Calculated properties

compound, symmetry, case, theory, remark, E_surf [J/m^2], experiment
tetragonal LaIrGe3, I4mm, "(100) slab, film thickness 8.9 Å", GGA-PBE, -, 1.0, -
monoclinic NiAg2Cu2Al5, Cm, "(010) slab, film thickness 8.2 Å", MACE-MPA-0 (machine-learned potential), -, 1.1, -
GeSi2C2Sn, P3m1, "(11-20) surface, 5.3 Å film", GGA-PBEsol, doubtful: it includes the strain energy of another functional's geometry, 1.1, -
rock-salt PbTe, Fm-3m, "(001) surface, 9.8 Å film", DFT-LDA, doubtful: it includes the strain energy of another functional's geometry, 0.3, -
ecandrewsite (ZnTiO3), -, "(0001) slab, film thickness 18.4 Å", r2SCAN meta-GGA, -, 0.7, -
trigonal InAl2Sb3, P3m1, "(11-20) slab, film thickness 8.8 Å", PET-OMAD-S+D3(BJ) (machine-learned potential), -, 0.8, -
MgAgN, Pnma, "(010) surface, 3.6 Å film", PET-OMAD-S (machine-learned potential), doubtful, 0.8, -
monoclinic TiSiGe, P2/c, "(001) slab, film thickness 12.0 Å", r2SCAN meta-GGA, -, 1.7, -
anti-CdI2-type Ti2O, -, "(10-10) slab, film thickness 15.3 Å", GGA-PBE, doubtful: it includes the strain energy of another functional's geometry, 2.6, -
trigonal Mg3Bi2, -, "(11-20) slab, film thickness 4.7 Å", GGA-PBE, -, 0.3, -
monoclinic YIn2Cu3O6, C2/m, "(010) slab, film thickness 15.2 Å", GGA-PBEsol, -, 0.9, -
AuAg, Pmmn, "(010) surface, 8.1 Å film", SevenNet-0 (machine-learned potential), -, 0.9, -
tetragonal VCoCu, I4mm, "(100) slab, film thickness 4.5 Å", DFT-LDA, doubtful: it includes the strain energy of another functional's geometry, 3.2, -
tetragonal NaAlSi, P4/nmm, "(100) slab, film thickness 8.2 Å", r2SCAN meta-GGA, doubtful: it includes the strain energy of another functional's geometry, 0.7, -
tetragonal Cu2S, -, "(001) slab, film thickness 7.8 Å", r2SCAN meta-GGA, -, 0.5, -
hexagonal RbTiPBr2, P-6m2, "(11-20) slab, film thickness 4.2 Å", GGA-PBEsol, -, 0.2, -
rhombohedral Ba2N, R-3m, "(11-20) slab, film thickness 4.0 Å", GGA-PBE, -, 0.1, -
vacancy-ordered double perovskite Cs2PtBr6, -, "(110) slab, film thickness 3.9 Å", GGA-PBE, -, 0.1, -
monoclinic Li2ZrO3, C2/c, "(010) slab, film thickness 9.1 Å", GGA-PBEsol, doubtful: it includes the strain energy of another functional's geometry, 2.6, -
rhombohedral Al2AsSb, R3m, "(11-20) slab, film thickness 12.7 Å", MACE-MPA-0 (machine-learned potential), -, 0.5, -
SnSiO4, P21, "(100) surface, 4.6 Å film", MACE-MPA-0 (machine-learned potential), -, 0.4, -
B1 HfC, -, "(001) slab, film thickness 4.7 Å", DFT-LDA, doubtful: it includes the strain energy of another functional's geometry, 2.2, "HfC (phase not stated): mean surface energy 2.13 J/m² (1723 K, multiphase equilibrium)"
monoclinic ZrO2, C2/m, "(100) slab, film thickness 12.6 Å", rigid-ion Morse (force field), -, 1.5, "ZrO2 (amorphous): mean surface energy 0.7 J/m² (surface enthalpy, derived from experimental data)"
trigonal HfW5N6, P-31m, "(10-10) slab, film thickness 4.3 Å", GGA-PBE, -, 2.4, -